Computed values

[r²SCAN-D4//ωB97X-D3(BJ)] gaseous Mn(O2CH)2, name: bis(formato)manganese (remark: not checked against measurements; a ground state's spin is unsure): adiabatic electron affinity = 0.65 eV, anion vertical detachment energy = 1.77 eV
[B2GP-PLYP-D3(BJ)//ωB97X-D3(BJ)] vapor-phase BH3(OH2) splitting into neutral BH3 and H2O fragments (remark: not checked against measurements): bond dissociation energy at 0 K = 0.41 eV
[optB88-vdW//rev-vdW-DF2] rhombohedral cobalt(II) oxide (CoO) (R3m, #160) (remark: has imaginary modes; open d shells are described poorly without a U; only collinear orders in a small cell were searched): net magnetic moment per formula unit = 0.00 μB, largest atomic moment = 2.18 μB [measured: CoO (rock salt, Fm-3m): ordered moment = 3.8 μB (for Co)]
[r²SCAN] amorphous phase of In-Ga-Zn-O with 2:3:1 cation stoichiometry, O atom (bonded to 2 Ga and 1 Zn at 1.83 to 2.00 Å), pristine, quenched model 1 (remark: such values missed their lab check; a learned potential made the glass): quadrupole coupling C_Q of ¹⁷O = 4.23 MHz, field-gradient asymmetry η = 0.89
[RPBE] antiphase boundary on (0 0 1) with displacement vector 1/2[1 -1 0] in L12 Al3Lu (remark: not checked against measurements): antiphase boundary energy = 0.319 J/m²
[HSE06 on r²SCAN+rVV10 geometries] polar orthorhombic ZrO2 containing Si on 3.12% of cation sites and uncompensated V_O on 1.56% of O sites, stress-free, one SQS (Zr31SiO63), homogeneous switching, polar layers become spacers and spacers become polar (remark: not checked against measurements): switching barrier = 34.4 meV per formula unit
[r²SCAN+rVV10] SiI4 on the bare NiAl(110) surface, molecularly adsorbed at 1.08 per nm² (remark: at best metastable, as a reacted form is lower in r2SCAN+rVV10): shortest bond from adsorbate I to surface Ni = 2.66 Å, largest change in I-Si bond length on adsorption = 0.139 Å
[transition-state theory on optB88-vdW//r²SCAN+rVV10] clean TiN(100), reaction MoOF4 → MoOF3* + F* at a full inhibitor layer of aniline (bound by aniline → C6H6N* + ½ H2; 4.5 per nm²), less one molecule per cell,, 1.78 nm² slab cell, gas phase at 10 Pa (remark: not checked against measurements; from a constrained structure, not a true saddle; with estimated vibrations): log10 of the net rate per site in s⁻¹, ignoring competing reactions (250 °C) = 4.2, log10 of the net rate per site in s⁻¹, ignoring competing reactions (400 °C) = 4.2, log10 of the net rate per site in s⁻¹, ignoring competing reactions (550 °C) = 4.1